Calculated properties

P_Al in Al3Ta(110) (Al termination, depth 1.1 Å); rev-vdW-DF2 (remark: this method missed its lab check on pure metals); substitutional incorporation energy (P source: gaseous PH3 minus 3/2 H2, Al sink: crystalline Al): 0.02 eV; impurity segregation energy, E(this site) − E(same site type 4.0 Å deep): -0.09 eV
BF(OH)⁻ formation by electron attachment to gas-phase BF2(OH) with loss of a neutral fluorine atom; ωB97M-V//ωB97X-D3(BJ) (remark: not checked against measurements); thermodynamic threshold (T = 0 K): 6.43 eV
β-ZrF4(-111) surface, ligand transfer F* + Sn(acac)2 → acac* + SnF(acac), which hands acac to a top Zr atom (originally bonded to 6 F), 1.80 nm² surface cell; RPBE//r2SCAN+rVV10 (remark: r2SCAN+rVV10 missed its lab check on barriers; a lower path may exist; no saddle was found); overall activation barrier including product desorption (maximum energy increase from any state to a subsequent one): 0.00 eV
gas-phase dissociative electron attachment e⁻ + GaMe(NH2)2 → Ga(NH2)2⁻ + CH3; r2SCAN-D4//ωB97X-D3(BJ) (remark: not checked against measurements); thermodynamic threshold (T = 0 K): 1.73 eV
gamma TiAl, single-crystalline, specularity parameter p = 0, average over crystal orientations; RPBE + a Boltzmann size-effect model (remark: not checked against measurements; its bulk resistivity comes from a calculation that missed its lab check); ρ(295 K) of a square wire, w = h = 5 nm: 39.6 μΩ cm; ρ(295 K) of a square wire, w = h = 10 nm: 29.8 μΩ cm; ρ(295 K) of a square wire, w = h = 20 nm: 24.9 μΩ cm; ρ(295 K) of a square wire, w = h = 50 nm: 22.1 μΩ cm
surface reaction IrF6(ads) + AlH3(ads) → IrF5(ads) + AlH3F(ads) on Ir(111); harmonic transition-state theory on RPBE//rev-vdW-DF2 (remark: a bond is so stretched that an adsorbate may be little more than its pieces; the barrier may be far too high, as the path may not begin at the reactant's lowest pose); base-10 logarithm of the per-site forward rate constant in s⁻¹ at 200 °C and unit coverages: 2.9; base-10 logarithm of the per-site forward rate constant in s⁻¹ at 300 °C and unit coverages: 4.5; base-10 logarithm of the per-site forward rate constant in s⁻¹ at 400 °C and unit coverages: 5.7; common logarithm of the rate constant of the back reaction in s⁻¹ per site, at 300 °C and unit coverages: -19.4
the Σ99 (771)[1-10] symmetric tilt grain boundary in fcc Al; DFT (r2SCAN) (remark: not checked against measurements); separation energy: 1.78 J m-2
pyridine adsorbed on TiN(111), with a full layer of O in the places of the next N, 1.08 intact molecules per nm²; RPA@PBEsol//r2SCAN+rVV10 (remark: not checked against measurements; an idealized termination; a bond of the surface opens); adsorption energy (negative if bound): -0.68 eV